First-principles data

r2SCAN+SOC predicts that the RhSc3(010) surface [Pnma] (4.2 Å thick) (remark: doubtful: it includes the strain energy of another functional's geometry) has a specific surface energy of 1.31 J/m².

HSE06 predicts that the VTiZr2N4(11-20) surface [R3m] (4.6 Å thick) (remark: doubtful: it includes the strain energy of another functional's geometry) has a specific surface energy of 2.62 J/m².

EAM (force field) gives the CuAu2(010) surface [Pnma] (6.0 Å thick) a specific surface energy of 1.38 J/m².

HISS+SOC gives the ordered Hg0.5Zn0.5Te(100) surface [Pmn21] (4.4 Å thick) (remark: doubtful: it includes the strain energy of another functional's geometry) a specific surface energy of 0.17 J/m².

r2SCAN+SOC gives the (001) surface of Ta4Nb [I4/m] (9.8 Å film) (remark: doubtful: it includes the strain energy of another functional's geometry) a specific surface energy of 2.64 J/m².

PBEsol gives the SnNi5As2(001) surface [Immm] (5.6 Å thick) a specific surface energy of 1.41 J/m².

r2SCAN+SOC predicts that the AuNb8(110) surface [I4/mmm] (6.8 Å thick) (remark: doubtful: it includes the strain energy of another functional's geometry) has a specific surface energy of 2.67 J/m².

rev-vdW-DF2 gives the AuNb(110) surface [P4/mmm] (12.0 Å thick) (remark: doubtful: it includes the strain energy of another functional's geometry) a specific surface energy of 2.04 J/m².